r2SCAN gives Zn2HgMg3S6 in P1 (P1 order with 50% unlike pairs) (remark: doubtful: it includes the strain energy of another functional's geometry) an energy difference ΔE with respect to the Cm arrangement having 33% dissimilar-atom pairs of -0.987 meV atom⁻¹.
HSE06 gives PbSn3Au2Sr3 in P1 (Cm order with 67% unlike pairs) (remark: doubtful: it includes the strain energy of another functional's geometry) an energy difference ΔE with respect to the Cm arrangement having 33% dissimilar-atom pairs of -9.409 meV atom⁻¹.